DFT results

1. IrGd2O6 (P212121): r²SCAN electron mass (along a) 16 m_e, electron mass (along b) 19 m_e, electron mass (along c) 32 m_e
2. Au2PtCa4 (R-3m): r²SCAN interband ε2 (0.5 eV) 58, interband ε2 (0.75 eV) 88, interband ε2 (1 eV) 48, interband ε2 (1.25 eV) 23, interband ε2 (1.5 eV) 12, interband ε2 (2 eV) 5.6